amorphous La2Si2O7, reaction La-O + H2S → La-SH + H-O of one molecule with one La-O bond, at one 2.43 Å bond picked as typical, with the attacked La bonded to 6 O, and the leaving O to 1 Si and 2 La at angles of 116° and 136° to the bond | rev-vdW-DF2 on r²SCAN+rVV10 geometries (remark: not checked against measurements; a learned potential made the glass; other bonds change too; the search is unsure in glasses with a metal) | ΔE(free molecule + empty glass → pre-reaction complex): 0.85 eV
glassy GeS2, reaction Ge-S + NH3 → Ge-NH2 + H-S of one molecule with one Ge-S bond, one typical bond, r = 2.21 Å, θ(Ge–S–Ge) = 99°, nearest neighbors of attacked Ge: 4 S, of leaving S: 2 Ge | r²SCAN on r²SCAN+rVV10 geometries (remark: not checked against measurements; a learned potential made the glass) | ΔE(free molecule + empty glass → pre-reaction complex): -0.47 eV
glassy TiSi2O6, reaction Si-O + H2O → Si-OH + H-O of one molecule with one Si-O bond, one reaction site chosen for a low transition state: 1.61 Å bond, attacked Si 4-fold coordinated by O, leaving O linked to 1 Si and 2 Ti, making angles of 111° and 138° with the bond | r²SCAN on r²SCAN+rVV10 geometries (remark: not checked against measurements; a learned potential made the glass; other bonds change too; the search is unsure in glasses with a metal; counted from a lower form of the glass) | ΔE(free molecule + empty glass → pre-reaction complex): -0.91 eV
CH2-bridged OSG (SiCOH) with CH2 at 25% of the bridging sites (modeled as Si32C16O48H32), reaction Si-C + HBr → Si-Br + H-C of one molecule with one Si-C bond, single site chosen for a low-energy product: bond length 1.87 Å, Si under attack with 2 O and 2 C neighbors, departing C with 2 H and 2 Si neighbors and angles to the bond of 103°, 114° and 116° | r²SCAN+rVV10 (remark: not checked against measurements; the glass is a bond-switching model) | ΔE(free molecule + empty glass → pre-reaction complex): -0.40 eV
amorphous SiOCN with 11 at.% H (Si40O40N18C10H14 model), reaction Si-N + H2S → Si-SH + H-N of one molecule with one Si-N bond, at one Si–N bond (1.72 Å) chosen for its low-lying transition state, where the attacked Si has 1 O and 3 N neighbors and the leaving N has 1 H and 2 Si, at 116° and 116° to the bond | r²SCAN+rVV10 (remark: not checked against measurements; the glass is a bond-switching model) | ΔE(free molecule + empty glass → pre-reaction complex): -0.54 eV
phosphosilicate glass (PSG) with P:Si = 1:8 (Si32P4O74 model), reaction P-O + H2S → P-SH + H-O of one molecule with one P-O bond, one typical bond, r = 1.58 Å, θ(P–O–P) = 132°, nearest neighbors of attacked P: 4 O, of leaving O: 2 P | PBE0-D3(BJ) on r²SCAN+rVV10 geometries (remark: not checked against measurements; the glass is a bond-switching model) | ΔE(free molecule + empty glass → pre-reaction complex): 0.28 eV
amorphous HfSiO4, reaction Si-O + CH3OH → Si-OCH3 + H-O of one molecule with one Si-O bond, at one 1.6 Å bond picked for a low transition state, with the attacked Si bonded to 4 O, and the leaving O to 1 Si and 1 Hf at an angle of 151° to the bond | PBE0-D3(BJ) on r²SCAN+rVV10 geometries (remark: not checked against measurements; a learned potential made the glass; other bonds change too; the search is unsure in glasses with a metal) | ΔE(free molecule + empty glass → pre-reaction complex): -1.02 eV
a-SiO_x with x = 1.75 (simulation cell: Si40O70), reaction Si-O + HBr → Si-Br + H-O of one molecule with one Si-O bond, scission of one 1.64 Å bond chosen for its low-energy product, with 4 O around the attacked silicon and 2 Si subtending 128° at the leaving oxygen | rev-vdW-DF2 on r²SCAN+rVV10 geometries (remark: not checked against measurements; the glass is a bond-switching model) | ΔE(free molecule + empty glass → pre-reaction complex): 0.00 eV
amorphous SiO2 network averaging 1/6 OH group per Si atom (model stoichiometry Si36O75H6), reaction Si-O + H2S → Si-SH + H-O of one molecule with one Si-O bond, for one 1.61 Å Si–O bond chosen for its low-energy transition state, attacked Si coordinated by 4 O, leaving O by 2 Si, Si–O–Si angle 140° | r²SCAN on r²SCAN+rVV10 geometries (remark: not checked against measurements; the glass is a bond-switching model) | ΔE(free molecule + empty glass → pre-reaction complex): -0.19 eV
amorphous silicon oxycarbide with 9% C and no H (modelled as Si42C10O64), reaction Si-C + CH3OH → Si-OCH3 + H-C of one molecule with one Si-C bond, at one 2.05 Å bond picked for a low transition state, with the attacked Si bonded to 2 O and 2 C, and the leaving C to 4 Si at angles of 100°, 101° and 113° to the bond | rev-vdW-DF2 on r²SCAN+rVV10 geometries (remark: not checked against measurements; the glass is a bond-switching model) | ΔE(free molecule + empty glass → pre-reaction complex): -0.51 eV
glassy InGaZnO4, reaction Ga-O + CH3OH → Ga-OCH3 + H-O of one molecule with one Ga-O bond, single reaction site chosen for low E_product, 1.84 Å bond, first shell of attacked Ga: 4 O, of leaving O: 2 Ga and 1 Zn, θ at O = 111° and 123° relative to the bond | r²SCAN+rVV10 (remark: not checked against measurements; a learned potential made the glass; other bonds change too; the search is unsure in glasses with a metal) | ΔE(free molecule + empty glass → pre-reaction complex): 0.36 eV
amorphous TiO2, reaction Ti-O + CH3OH → Ti-OCH3 + H-O of one molecule with one Ti-O bond, at one 2.08 Å bond picked for a low transition state, with the attacked Ti bonded to 5 O, and the leaving O to 2 Ti at an angle of 143° to the bond | r²SCAN+rVV10 (remark: not checked against measurements; a learned potential made the glass; the search is unsure in glasses with a metal) | ΔE(free molecule + empty glass → pre-reaction complex): -0.16 eV
glassy Zn2SiO4, reaction Zn-O + H2 → Zn-H + H-O of one molecule with one Zn-O bond, at a 2.01 Å bond chosen for low product energy, attacked Zn: 5 O, leaving O: 1 Si + 2 Zn at 95° and 140° to the bond | r²SCAN+rVV10 (remark: not checked against measurements; a learned potential made the glass; the search is unsure in glasses with a metal) | ΔE(free molecule + empty glass → pre-reaction complex): -0.13 eV
glassy SrTiO3, reaction Sr-O + H2 → Sr-H + H-O of one molecule with one Sr-O bond, site: one bond selected for low TS energy, length: 2.55 Å, attacked Sr neighbours: 8 O, leaving O neighbours: 2 Ti + 2 Sr, angles to the bond at O: 99°, 118°, 155° | PBE0-D3(BJ) on r²SCAN+rVV10 geometries (remark: not checked against measurements; a learned potential made the glass; other bonds change too; the search is unsure in glasses with a metal) | ΔE(free molecule + empty glass → pre-reaction complex): 0.20 eV
amorphous SiO2 structure of typical density obtained via bond-switching moves, reaction Si-O + HBr → Si-Br + H-O of one molecule with one Si-O bond, for one 1.64 Å Si–O bond chosen for its low-energy transition state, attacked Si coordinated by 4 O, leaving O by 2 Si, Si–O–Si angle 113° | rev-vdW-DF2 on r²SCAN+rVV10 geometries (remark: not checked against measurements; the glass is a bond-switching model) | ΔE(free molecule + empty glass → pre-reaction complex): -0.17 eV
porous organosilicate glass (SiCOH) with two methyl groups to three Si (modelled as Si27C18O45H54), reaction Si-CH3 + HBr → Si-Br + CH4 of one molecule with one Si-CH3 bond, at one 1.84 Å bond picked as typical, with the attacked Si bonded to 3 O and 1 C, and the leaving C to 3 H and 1 Si at angles of 110°, 111° and 111° to the bond | rev-vdW-DF2 on r²SCAN+rVV10 geometries (remark: not checked against measurements; the glass is a bond-switching model) | ΔE(free molecule + empty glass → pre-reaction complex): -0.39 eV